Calculated properties

At the r2SCAN+rVV10//rev-vdW-DF2 level, a C6H5C2H5 adlayer on Ru(0001) (1.02 nm² cell, PhEt: ethylbenzene) (remark: not checked against measurements) shows a mean adsorption energy per adsorbate at 1.0 per nm² (negative values mean binding) of -3.04 eV, a mean adsorption energy per adsorbate at 2.0 per nm² (negative values mean binding) of -2.55 eV and a mean adsorption energy per adsorbate at 2.9 per nm² (negative values mean binding) of -1.84 eV.
According to r2SCAN+rVV10//rev-vdW-DF2, an adlayer of PhEt on Mo(110) (1.12 nm² cell, PhEt: ethylbenzene) (remark: not checked against measurements; a forced packing, past saturation) has a mean adsorption energy per adsorbate at 3.6 per nm² (negative values mean binding) of -1.37 eV.